Simulation summary

When interstitial Be at the B core of the 30° Shockley partial in BAs (space group F-43m) (Burgers vector 1/6⟨112⟩, line along ⟨110⟩, glide plane (111), core structure: glide set, with its core atoms paired along the line, one defect per 13.5 Å of line) is calculated with HSE06 on r²SCAN geometries (remark: not checked against measurements), the most stable charge state (at the core, Fermi level at mid-gap) is 0.00 e, the most stable charge state (in the bulk, Fermi level at mid-gap) is 2 e, the transition level above the bulk valence band (+2/+1, in the bulk) is 1.26 eV and the transition level above the bulk valence band (+1/0, in the bulk) is 1.63 eV.
When Mg at an interstitial site in α-Si3N4 is calculated with r²SCAN (remark: the guest may have taken a host atom's site; this charge state isn't settled), the distance from the Mg atom to its nearest neighbour, N (charge -1) is 1.92 Å, the distance from the Mg atom to its nearest neighbour, N (charge -2) is 1.94 Å, the distance from the Mg atom to its nearest neighbour, N (charge -3) is 1.94 Å and the distance from the Mg atom to its nearest neighbour, N (charge -4) is 1.97 Å.
When an O atom (bonded to 2 Ga at 1.79 to 1.93 Å and 1 In at 2.15 Å; 4.6 Å from the defect's centre; 4.6 Å into the amorphous InGa3Zn2O8 from the interface) at an O vacancy (charge 0; 6.5 Å into the amorphous InGa3Zn2O8 from the interface) in a stack of amorphous Al2O3 on an amorphous InGa3Zn2O8 substrate is calculated with HSE06 ΔSCF (remark: atoms' shifts narrowly missed their lab check; one small model of the interface; not converged with the cell's size), the core-level O 1s binding-energy shift (relative to the same atom without the defect) is -0.16 eV.
When the gas-phase dissociation CoCp(py)⁻ → CoCp⁻ + pyridine (py: pyridine) is calculated with ωB97M-V//ωB97X-D3(BJ) (remark: not checked against measurements; spin-contaminated; a structure keeps a stray imaginary mode), the dissociation energy at 0 K is 1.35 eV.